First-principles data

With HSE06+D3(BJ), we obtain for Sb$_{S}$ (site 5 of 6) in anorpiment (arsenic trisulfide) (P$\bar{1}$) (1 of 24 replaced) (remark: doubtful: it includes the strain energy of another functional's geometry) a substitution energy of 1.65 eV.
With r2SCAN, we obtain for In$_{Mg}$ (site 1 of 3) in CaMg$_{5}$As$_{4}$ (P$\bar{3}$m1) (1 of 35 replaced) a substitution energy of 1.75 eV.